crystal  space group  system  method  remark  VBM depth below vacuum [eV]
Ga₅AlP₄As₂ (010) surface  Cm, #8  5.8 Å thin film  HSE06  -  5.88
RhTeBr  P3m1, #156  freestanding sheet, 3-layer stack  MGGAC  doubtful  4.79
Ba₂MgAs₂ (100) surface  Cmc2₁, #36  4.5 Å thin film  SCAN+rVV10  -  2.55
AcOBr (100) surface  P4/nmm, #129  6.4 Å thin film  r2SCAN+D3(BJ)-ATM  -  5.29
Ba₃RhC₃N₃ (0001) surface  P6₃/m, #176  11.5 Å thin film  HSE06  -  1.86
K2MnH6  Fm-3m  (110) surface, 11.4 Å film  HSE06  -  6.41
Fr₅HF₄ (001) surface  I4/m, #87  12.3 Å thin film  PBEsol  -  3.22
SnGe₂ (100) surface  C2/m, #12  9.0 Å layer with hydrogen surface passivation  rMS-RPBEl  -  4.71